DFT-PBEsol predicts that Mg2PdO4 [Cmmm] has a hole mass (harmonic mean over directions) of 1.865 m_e.